crystal & space group & case & theory & result \\
\hline
CaF2-type NiSi2 & - & - & PBEsol+DMFT & largest local d moment surviving at long times in the paramagnet 0.039 Bohr magnetons; maximum instantaneous local moment of a d shell 0.975 Bohr magnetons \\
NiCoAs & P-62m & Ni_As⁰ (next to 3 Co and 6 Ni), 27-site supercell & PBEsol+DMFT & largest local d moment surviving at long times in the paramagnet 0.772 Bohr magnetons; maximum instantaneous local moment of a d shell 1.557 Bohr magnetons \\
CoSe2 & P-3m1 & - & PBEsol+DMFT & largest local d moment surviving at long times in the paramagnet 0.126 Bohr magnetons; maximum instantaneous local moment of a d shell 1.362 Bohr magnetons; quasiparticle mass enhancement 1.189 \\
AlTi2C MAX phase & P6_3/mmc & - & PBEsol+DMFT & largest local d moment surviving at long times in the paramagnet 0.069 Bohr magnetons; maximum instantaneous local moment of a d shell 1.554 Bohr magnetons \\
Fe2Mo & P63/mmc & (10-10) surface, 8.0 Å film & PBEsol+DMFT & largest local d moment surviving at long times in the paramagnet 1.898 Bohr magnetons; maximum instantaneous local moment of a d shell 2.431 Bohr magnetons; quasiparticle mass enhancement 2.243 \\
dreyerite (VBiO4) & - & Co_Bi, 12.5% Co doping & PBEsol+DMFT & largest local d moment surviving at long times in the paramagnet 3.754 Bohr magnetons; maximum instantaneous local moment of a d shell 3.786 Bohr magnetons \\
Fe2Sr2LiN3 & C2/c & Vac_Sr⁰, 32-site supercell & PBEsol+DMFT & largest local d moment surviving at long times in the paramagnet 2.273 Bohr magnetons; maximum instantaneous local moment of a d shell 2.624 Bohr magnetons \\
2H-NiBaO3 & P6_3/mmc & - & PBEsol+DMFT & largest local d moment surviving at long times in the paramagnet 0.027 Bohr magnetons; maximum instantaneous local moment of a d shell 1.176 Bohr magnetons \\
full-Heusler GaMnCo2 & - & Bi_Co, 1-in-16 replacement & PBEsol+DMFT & largest local d moment surviving at long times in the paramagnet 3.414 Bohr magnetons; maximum instantaneous local moment of a d shell 3.600 Bohr magnetons \\
VTa3N4 & P-6m2 & Va_V⁰, 32-site supercell & PBEsol+DMFT & largest local d moment surviving at long times in the paramagnet 0.482 Bohr magnetons; maximum instantaneous local moment of a d shell 1.729 Bohr magnetons \\
Mn2CoAl & P4mm & (110) surface, 8.0 Å film & PBEsol+DMFT & largest local d moment surviving at long times in the paramagnet 3.698 Bohr magnetons; maximum instantaneous local moment of a d shell 3.826 Bohr magnetons \\
NbZn2Ga & P4/mmm & - & PBEsol+DMFT & largest local d moment surviving at long times in the paramagnet 0.063 Bohr magnetons; maximum instantaneous local moment of a d shell 1.726 Bohr magnetons \\